First-principles data

According to phonons alone in PBEsol, at 300 K, Ti2ReB2 [P4/mbm] has an electron mean free path at 300 K of 20.5 nm. According to phonons alone in PBEsol, at 300 K, MgNi2P2 [I4/mmm] has an electron mean free path at 300 K of 7.9 nm. According to phonons alone in PBEsol, at 300 K, HgSrSi [P63/mmc] has an electron mean free path at 300 K of 7.4 nm. At the phonons alone in PBEsol, at 300 K level, Al2Pt2NiSr [Cmmm] shows an electron mean free path at 300 K of 15.3 nm. According to phonons alone in PBEsol, at 300 K, SrLaOs2N4 [I4/mmm] has an electron mean free path at 300 K of 14.4 nm. According to phonons alone in PBEsol, at 300 K, ZnPt4MgLi2 [P4/mmm] has an electron mean free path at 300 K of 30.7 nm. According to phonons alone in PBEsol, at 300 K, Rh2CaSi2 [I4/mmm] has an electron mean free path at 300 K of 15.3 nm. At the phonons alone in PBEsol, at 300 K level, Zn2Ca2I [P63/mmc] shows an electron mean free path at 300 K of 7.2 nm.